DFT results

compound & case & method & remark & isotropic part of the ²⁵Mg hyperfine tensor [MHz] & axial component b of the ²⁵Mg hyperfine tensor (A$_{∥}$ = A$_{iso}$ + 2b) [MHz] \\
\hline
magnesium monoxide (MgO) & complex formed by fluorine on the oxygen site and scandium on the magnesium site (F$_{\mathrm{O}}$–Sc$_{\mathrm{Mg}}$), charge 0, spin 1, about Cs symmetry, nucleus: Mg with 5 O at 2.03 to 2.14 Å, 2.93 Å from the atom with the most spin, mean of 2 alike & DD-PBE0 on HSE06 geometries & the ground state is unsure; the isotropic part lacks core polarization & -34.4 & -1.58 \\